hexagonal MgB2 / DFT-r2SCAN / total magnetic moment per atom 0.00 μB/atom
YSb2O4Cl in No. 123 / DFT-r2SCAN / total magnetic moment per atom 0.00 μB/atom
PtLi2Ge2Si in No. 63 / DFT-r2SCAN / total magnetic moment per atom 0.00 μB/atom
Nb2HgCuS4 in No. 160 / DFT-r2SCAN / total magnetic moment per atom 0.00 μB/atom
CsErS2 in R-3m / r²SCAN+rVV10 (remark: 4f moments left out) / total magnetic moment per atom 0.00 μB/atom
TiNaCsO3 in No. 63 / DFT-r2SCAN / total magnetic moment per atom 0.00 μB/atom
PtAcP in No. 194 / DFT-r2SCAN / total magnetic moment per atom 0.00 μB/atom
In2Zn3O6 in No. 160 / DFT-r2SCAN / total magnetic moment per atom 0.00 μB/atom